Computed values

| Crystal | Space group | Functional | Remark | Result |
|---|---|---|---|---|
| RuFeS4 | #10 | DFT (LDA) | doubtful | me* 1.68 m_0 |
| LaGeAlTiO6 | #216 | SCAN | - | mean atomic volume 11.1 Å3/atom |